Calculated properties

We ran HSE06 ΔSCF on r2SCAN+rVV10 geometries on a surface Zn atom (bonded to 3 O, and to N of the adsorbate; 0.1 Å below the adsorbate-free surface's top heavy atom; one of 2 alike) beside the adsorbed product of the step Sn(NMe2)4 → Sn(NMe2)3* + NMe2* on bare w-ZnO(10-10) (0.75 nm⁻² coverage) (remark: its lab check passed, but had no case like this; its calibration, in a metal, may not carry over; the product may have lower forms) and found that its core-level Zn 2p3/2 binding energy (from the vacuum level of the adsorbate-free surface, calibrated to one measured line) is 1026.76 eV.

We ran harmonic transition-state theory on RPBE//rev-vdW-DF2 on the elementary reaction SiH3Cl* → SiH3* + Cl* on Si-terminated WSi2(112) (tetragonal phase) at a preadsorbed Si coverage of 14.5 nm⁻² (A = 1.24 nm²) (remark: the surface itself rearranges; the layer rearranges into a lower form than its reference; an adsorbed state may be short-lived; the search may have missed a lower arrangement of the layer) and found that its log10 of the forward rate constant in s⁻¹ (200 °C) is 5.5, its log10 of the forward rate constant in s⁻¹ (300 °C) is 6.6 and its log10 of the forward rate constant in s⁻¹ (400 °C) is 7.3.

When W(Hf) in HfZrO4 in Pc, monoclinic (polar orthorhombic phase, Hf and Zr in alternate (001) planes, charge +1, spin 1/2, about C1 symmetry, nucleus: Zr with 7 O at 2.03 to 2.28 Å, 3.49 Å from the atom with the most spin) is calculated with HSE (remark: not checked against measurements), the quadrupole coupling eQVzz/h of ⁹¹Zr is 23.4 MHz and the field-gradient asymmetry η is 0.64.

When a single N atom adsorbed on monolayer MoSe2 is calculated with HSE06//r2SCAN+rVV10 (remark: the same calculation in r2SCAN+rVV10 missed its lab check on barriers; the adatom is metastable, as it's lower once it enters or rearranges the surface; it may sink or react before it hops), the hopping diffusion barrier in the easiest direction is 1.515 eV.

When the band of the O-H stretch of hydrogen-bonded OH bonded to two Zn (the lower in wavenumber of 2 such; one mode per cell) at the reacting site after the step O-MoO2Cl* + H2O → O-MoO2(OH)* + HCl (earlier: MoO2Cl2 binds at O-H and loses Cl as HCl) on a-InGaZnO4 with 6.9 surface OH sites per nm² (simulation cell of 1.2 nm²) is calculated with GGA-PBEsol (remark: not checked against measurements; one small patch, and a learned potential made the glass; the product may have lower forms), the infrared intensity (per cell, field normal to the surface) is 2.8 km/mol.

When O(i) in W2C in P-31m, trigonal (p(O2) = 1 bar, compound formation neglected) is calculated with r2SCAN+rVV10 on rescaled r2SCAN geometries (remark: not checked against measurements), the log10 of the solubility in O atoms per host atom (800 °C) is -2.3.

We ran harmonic transition-state theory on RPBE//rev-vdW-DF2 on the reaction IrCp(CO)2* → Ir(cyclo[CCHCHCHCH])(CO)2* + H* on Ir(111) precovered with 1.2 (Cp) per nm² (A = 1.61 nm²) (remark: may be too fast, as any rise to the separated fragments isn't counted) and found that its log10 of the reaction probability per collision from the gas (300 °C, if the layer doesn't block it) is -2.0.

When thermal ALD of Rh on Rh(100) from Rh(CH2CHCHCH2)Cp, then O2, then H2 (doses: 10 Pa for 2 s then 100 Pa for 10 s then 100 Pa for 10 s, with 5 s purges) is calculated with a mean-field microkinetic model on r2SCAN+rVV10//rev-vdW-DF2 (worse than guessing on published processes) (remark: this model missed its lab check; the precursor already loosens a ligand as it lands; the model has no sink for the precursor's carbon, so any that stays limits growth; saturation is unsure, as dense layers rebuild the surface; self-limited growth; not yet steady), the net Rh growth per cycle (100 °C) is 2.1 atoms/nm².